When PuCe$_3$Li$_3$Se$_8$ (No. 166) is calculated with r2SCAN+rVV10, the abs(m$_{spin}$) on Ce (SOC) is 0.86 μB, the abs(m$_{spin}$) on Pu (SOC) is 4.26 μB and the total spin moment M$_{spin}$ with spin–orbit coupling (SOC) is 6.83 μB per formula unit.
When Mn3CrTe8 (R-3m) is calculated with r2SCAN+rVV10, the abs(m$_{spin}$) on Mn (SOC) is 3.57 μB, the abs(m$_{spin}$) on Cr (SOC) is 2.99 μB, the abs(m$_{spin}$) on Te (SOC) is 0.20 μB and the total spin moment M$_{spin}$ with spin–orbit coupling (SOC) is 11.77 μB per formula unit.
When PaTlLiCl$_6$ (No. 163) is calculated with r2SCAN+rVV10, the abs(m$_{spin}$) on Pa (SOC) is 0.86 μB and the total spin moment M$_{spin}$ with spin–orbit coupling (SOC) is 0.93 μB per formula unit.
When the cesium sodium plutonium bromide Cs3Na2PuBr9 (P-3m1, #164) is calculated with r2SCAN+rVV10, the abs(m$_{spin}$) on Pu (SOC) is 3.82 μB.
We ran r2SCAN on CuAcRbO$_3$ (No. 12) and found that its abs(m$_{spin}$) on Cu (SOC) is 0.44 μB.
When TcPbNa$_2$F$_8$ (No. 10) is calculated with r2SCAN, the abs(m$_{spin}$) on Tc (SOC) is 1.72 μB.
We ran r2SCAN on Al$_3$PtTi$_2$ (No. 65) and found that its abs(m$_{spin}$) on Ti (SOC) is 0.45 μB.
When the cesium lithium protactinium chloride CsLiPaCl6 (P-31c, #163) is calculated with r2SCAN+rVV10, the abs(m$_{spin}$) on Pa (SOC) is 0.86 μB and the total spin moment M$_{spin}$ with spin–orbit coupling (SOC) is 0.93 μB per formula unit.
We ran r2SCAN+U on IrFeYO$_6$ (No. 163) and found that its abs(m$_{spin}$) on Fe (SOC) is 3.99 μB, its abs(m$_{spin}$) on Ir (SOC) is 0.93 μB and its total spin moment M$_{spin}$ with spin–orbit coupling (SOC) is 2.18 μB per formula unit.
When Ba2Cu2Cm2Ti2O11 (P4/mmm) is calculated with r2SCAN, the abs(m$_{spin}$) on Cu (SOC) is 0.49 μB.
We ran r2SCAN+U on VFeSbO$_6$ (No. 102) and found that its abs(m$_{spin}$) on Fe (SOC) is 4.00 μB and its abs(m$_{spin}$) on V (SOC) is 0.82 μB.
When Fr2TaBr6 (Fm-3m) is calculated with r2SCAN+rVV10, the abs(m$_{spin}$) on Ta (SOC) is 0.60 μB and the total spin moment M$_{spin}$ with spin–orbit coupling (SOC) is 0.97 μB per formula unit.
We ran r2SCAN+rVV10 on NpPt$_3$Cs$_2$S$_6$ (No. 69) and found that its abs(m$_{spin}$) on Np (SOC) is 2.74 μB.
When Cr$_2$Te$_2$ICl (No. 25) is calculated with r2SCAN+rVV10, the abs(m$_{spin}$) on Cr (SOC) is 3.08 μB, the abs(m$_{spin}$) on Te (SOC) is 0.21 μB and the total spin moment M$_{spin}$ with spin–orbit coupling (SOC) is 6.12 μB per formula unit.
We ran r2SCAN on ZrRh4Sn3 (I4/mmm) and found that its abs(m$_{spin}$) on Rh (SOC) is 0.21 μB and its total spin moment M$_{spin}$ with spin–orbit coupling (SOC) is 0.92 μB per formula unit.
When Mo$_2$CoSb$_2$O$_{10}$ (No. 15) is calculated with r2SCAN+U, the abs(m$_{spin}$) on Co (SOC) is 2.60 μB and the total spin moment M$_{spin}$ with spin–orbit coupling (SOC) is 3.00 μB per formula unit.